Crystal & Case & Method & Remark & Result \\
\hline
the reaction NH3* → NH2* + H* on Rh(111) precovered with 3.0 PF3 per nm² & 1.01 nm² cell & r2SCAN+rVV10//rev-vdW-DF2 & the same calculation in rev-vdW-DF2 missed its lab check on clean surfaces' barriers; any barrier to entering the layer is left out; the slab's lower magnetic state isn't used & transition-state energy relative to the gas-phase reactant 0.04 eV \\
amorphous oxide of Ga and Zn in the atomic ratio 1:1 & Zn atom (bonded to 4 O; to 5 O without the defect; 2.48 Å from the defect) at interstitial H (charge +1; as a hydroxyl; nearest metals Zn at 2.5 Å, Ga at 2.5 Å, Zn at 2.5 Å, Zn at 2.6 Å and Ga at 2.8 Å) & r2SCAN & such values missed their lab check; a learned potential made the glass; includes a lasting rearrangement of the glass & electric quadrupole interaction constant C_Q(⁶⁷Zn) -18.1 MHz; EFG asymmetry parameter η 0.18 \\